DFT results

Compound & System & Functional & Remark & Result \\
\hline
gas-phase reaction SiH2Cl2 + CH3CH(CH3)OH → SiHCl2OCH(CH3)2 + H2 & - & CCSD(T)//ωB97X-D3(BJ) & the same calculation in ωB97M-V missed its lab check on activation energies & ΔH‡ (298 K, singlet path, vs. separated reactants) 110.3 kJ/mol \\
the gas-phase reaction TiCp(NMe2)3 + H2 → TiCpH(NMe2)2 + HNMe2 & - & ωB97M(2)//PBE0-D3(BJ) & not checked against measurements & H_TS − ΣH(separated reactants) at 298 K, one step 123.5 kJ/mol \\
gas-phase reaction MoCl5 + Si(NH2)4 → Mo(NH2)Cl4 + SiCl(NH2)3 & second reactant: a molecular model of an amino group; surface modeled: silicon nitride & PBE0-D3(BJ)//ωB97X-D3(BJ) & not checked against measurements; a lower saddle may exist & enthalpy of the doublet transition state relative to the separated reactants at 298 K -7.0 kJ/mol \\
gas-phase reaction PH2F → PH + HF & - & ωB97M-V//PBE0-D3(BJ) & not checked against measurements; the program warned about an electronic state; the products need a change of spin & ΔH^‡(298 K), single step 305.8 kJ/mol; Δ‡G (one step, 298 K, 1 bar) 302 kJ/mol; Δ‡G (one step, 500 K, 1 bar) 300 kJ/mol; Δ‡G (one step, 700 K, 1 bar) 297 kJ/mol \\
homogeneous gas-phase silylation step ZnCl2 + Si2H6 → Zn(SiH3)Cl + SiH3Cl & - & r2SCAN-D4//ωB97X-D3(BJ) & not checked against measurements & ΔH‡ (298 K, singlet path, vs. separated reactants) 100.3 kJ/mol \\
gas-phase reaction Sn(NMe2)4 → SnH(NMe2)3 + MeN=CH2 & - & ωB97M(2)//PBE0-D3(BJ) & not checked against measurements & ΔH^‡(298 K), single step 232.5 kJ/mol \\
gas-phase reaction Al(CH2CHCH2)(C2H5)2 → AlH(CH2CHCH2)(C2H5) + C2H4 & - & ωB97M(2)//PBE0-D3(BJ) & the same calculation in ωB97M-V missed its lab check on main-group barriers; a bond opens before this saddle, over an unknown barrier & ΔH‡_298 (single step) 137.4 kJ/mol \\
gas-phase reaction SrCp2 + H2O → SrCp(OH) + CpH & - & CCSD(T)//PBE0-D3(BJ) & not checked against measurements; the saddle lies below the separated products; the barrier from the reactants' complex may be much higher & H_TS − ΣH(separated reactants) at 298 K, one step 16.7 kJ/mol \\
gas-phase reaction Be(NEt2)2 → Be(NHEt)(NEt2) + C2H4 & - & r2SCAN-D4//PBE0-D3(BJ) & not checked against measurements & ΔH^‡(298 K), single step 277.4 kJ/mol \\
gas-phase reaction AlF3 + HCOOH → Al(HCOO)F2 + HF & - & ωB97M-V//ωB97X-D3(BJ) & this method missed its lab check on activation energies; the saddle lies below the separated products & ΔH‡ (298 K, singlet path, vs. separated reactants) -49.8 kJ/mol \\
gas-phase reaction NbBr5 + HCOOH → Nb(HCOO)Br4 + HBr & - & r2SCAN-D4//ωB97X-D3(BJ) & the same calculation in ωB97M-V missed its lab check on activation energies & ΔH‡ (298 K, singlet path, vs. separated reactants) 6.1 kJ/mol \\
gas-phase ligand exchange Pt(MeCp)(CH3)3 + AlI3 → Pt(MeCp)(CH3)2I + Al(CH3)I2 & - & PBE0-D3(BJ)//ωB97X-D3(BJ) & not checked against measurements & ΔH‡ (298 K, singlet path, vs. separated reactants) 43.8 kJ/mol \\
gas-phase reaction SiF(CH3)3 → Si(CH2)(CH3)2 + HF & - & optB88-vdW//PBE0-D3(BJ) & the same calculation in ωB97M-V missed its lab check on main-group barriers; the saddle lies below the separated products & ΔH‡_298 (single step) 318.9 kJ/mol \\
gas-phase reaction TiCl4 + cyclo[CH2SiH2CH2SiH2] → Ti(CH2SiH2CH2SiH2Cl)Cl3 & second reactant: a molecular model of a carbosilane ring of two Si; surface modeled: a low-k organosilicate & CCSD(T)//ωB97X-D3(BJ) & not checked against measurements; another of the model's groups binds in the highest saddle, which may lie too low; its basis overbinds saddles with such heavy atoms, so the barrier is probably too low & ΔH‡ (298 K, singlet path, vs. separated reactants) 125.0 kJ/mol \\
RhCl(PF3)2 + N2H4 → Rh(NH2)2Cl(PF3)2 (gas phase, oxidative addition) & - & PBE0-D3(BJ)//ωB97X-D3(BJ) & the same calculation in ωB97M-V missed its lab check on activation energies; a structure keeps a stray imaginary mode & enthalpic barrier at 298 K from infinitely separated reactants along the triplet reaction path 138.1 kJ/mol \\
gas-phase reaction GeH3(NiPr2) → GeH2 + HNiPr2 & - & ωB97M(2)//PBE0-D3(BJ) & not checked against measurements & ΔH^‡(298 K), single step 214.5 kJ/mol \\
gas-phase reaction Al(EtCp) → AlH + cyclo[C(CHCH3)CHCHCHCH] & - & r2SCAN+rVV10//PBE0-D3(BJ) & the same calculation in ωB97M-V missed its lab check on main-group barriers; the saddle lies below the separated products & ΔH‡_298 (single step) 187.5 kJ/mol \\
the gas-phase reaction CH3NCHC(CH2)OH → CH3NCHCCH + H2O & - & r2SCAN+rVV10//PBE0-D3(BJ) & the same calculation in ωB97M-V missed its lab check on main-group barriers & ΔH‡_298 (single step) 337.0 kJ/mol \\
the gas-phase oxidative addition Rh(C2H4)(acac) + NH3 → RhH(C2H4)(acac)(NH2) & acac: acetylacetonate & ωB97M-V//ωB97X-D3(BJ) & this method missed its lab check on activation energies & ΔH‡ (298 K, singlet path, vs. separated reactants) 9.4 kJ/mol \\
gas-phase reaction between Ti(CH3)Cl3 and SiH2 yielding the insertion product Ti(SiH2CH3)Cl3 & - & CCSD(T)//ωB97X-D3(BJ) & the same calculation in ωB97M-V missed its lab check on activation energies; its basis overbinds saddles with such heavy atoms, so the barrier is probably too low & ΔH‡ (298 K, singlet path, vs. separated reactants) -0.9 kJ/mol \\
the gas-phase reaction SiH3(NC4H8) → SiH2 + pyrrolidine & NC4H8: pyrrolidino & CCSD(T)//PBE0-D3(BJ) & not checked against measurements; the saddle lies below the separated products & ΔH^‡(298 K), single step 276.2 kJ/mol \\
the gas-phase reaction Al(CH3CH(CH3)O)(CH3)2 + SiH(NH2)3 → AlH(CH3)2 + Si(NH2)3(OCH(CH3)2) & second reactant: a molecular model of a hydride on nitride; surface modeled: silicon nitride & PBE0-D3(BJ)//ωB97X-D3(BJ) & not checked against measurements; the saddle lies below the separated products & ΔH‡ (298 K, singlet path, vs. separated reactants) -16.3 kJ/mol \\
the gas-phase reaction GaH2Ph → GaH + C6H6 & - & CCSD(T)//PBE0-D3(BJ) & not checked against measurements & ΔH^‡(298 K), single step 263.0 kJ/mol \\
homogeneous gas-phase silylation step TiI4 + Si2H6 → Ti(SiH3)I3 + SiH3I & - & r2SCAN-D4//ωB97X-D3(BJ) & not checked against measurements & ΔH‡ (298 K, singlet path, vs. separated reactants) 163.2 kJ/mol \\
gas-phase reaction AsH2Me → AsH + CH4 & - & r2SCAN-D4//PBE0-D3(BJ) & not checked against measurements; the products need a change of spin & ΔH^‡(298 K), single step 202.3 kJ/mol \\
gas-phase reaction H2O + cyclo[NHSiH2NHSiH2] → NH2SiH2NHSiH2OH & second reactant: a molecular model of a silazane ring of two Si; surface modeled: silicon nitride & PBE0-D3(BJ)//ωB97X-D3(BJ) & not checked against measurements; a structure keeps a stray imaginary mode & ΔH‡ (298 K, singlet path, vs. separated reactants) 44.0 kJ/mol \\
gas-phase silylation SiH2Cl2 + SiH2Cl2 → SiH2ClSiHCl2 + HCl & - & PW6B95-D3(BJ)//ωB97X-D3(BJ) & not checked against measurements & ΔH‡ (298 K, singlet path, vs. separated reactants) 231.5 kJ/mol \\
gas-phase reaction AsH2(hmds) → AsH + SiMe3(NHSiMe3) & hmds: bis(trimethylsilyl)amido & PBE0-D3(BJ) & not checked against measurements; the products need a change of spin & ΔH^‡(298 K), single step 177.0 kJ/mol; single-step entropy of activation, ΔS‡, at 298 K and 1 bar 4 J/(mol K) \\
gas-phase reaction Mo(OtBu)6 + NH3 → Mo(NH2)(OtBu)5 + tBuOH & - & ωB97M-V//PBE0-D3(BJ) & not checked against measurements; the barrier from the reactants' complex may be much higher & H_TS − ΣH(separated reactants) at 298 K, one step 178.4 kJ/mol; Gibbs free energy of activation at 298 K and 1 bar (one step, relative to separated reactants) 237 kJ/mol; Gibbs free energy of activation at 500 K and 1 bar (one step, relative to separated reactants) 275 kJ/mol; Gibbs free energy of activation at 700 K and 1 bar (one step, relative to separated reactants) 311 kJ/mol \\
the gas-phase addition MoO2(acac)2 + SiH4 → MoH(O)(SiH3O)(acac)2 & acac: acetylacetonate & r2SCAN-D4//ωB97X-D3(BJ) & not checked against measurements & ΔH‡ (298 K, singlet path, vs. separated reactants) 107.4 kJ/mol \\
gas-phase reaction Al(iPr-amd)(CH3)2 → Al(CH3CH(CH2)NC(CH3)NCH(CH3)CH3)(CH3) + CH4 & iPr-amd: N,N'-diisopropylacetamidinate & ωB97M-V//PBE0-D3(BJ) & this method missed its lab check on main-group barriers & ΔH‡_298 (single step) 284.5 kJ/mol \\
gas-phase reaction Ru(EtCp)(dmpd) + Si(OH)(NH2)3 → Ru(OSi(NH2)3)(EtCp) + Hdmpd & second reactant: a molecular model of a silanol on nitride; surface modeled: silicon nitride; Hdmpd: 2,4-dimethyl-1,3-pentadiene, dmpd: 2,4-dimethylpentadienyl & PW6B95-D3(BJ)//ωB97X-D3(BJ) & not checked against measurements; the saddle lies below the separated products; part of the path wasn't followed, so the barrier may be higher & ΔH‡ (298 K, singlet path, vs. separated reactants) 75.4 kJ/mol \\